Sn₃TiS₇Te (P3m1, #156)
functional: rVV10
volume: 24 Å³/atom

TiV₄W (F-43m, #216), -2% biaxial strain in the (001) plane
functional: PBEsol
volume: 14 Å³/atom